{"compound": "monoclinic ZrO2", "space_group": "P21/c", "system": "Ru on Zr's site, charge -3, spin 1/2, about C1 symmetry, nucleus: Zr with 7 O at 1.98 to 2.30 Å, 3.65 Å from the atom with the most spin", "method": "PBEsol on HSE06 geometries", "remark": "not checked against measurements; this charge is never the stable one; the sign means little, as η is near 1", "CQ(⁹¹Zr) [MHz]": -34.4}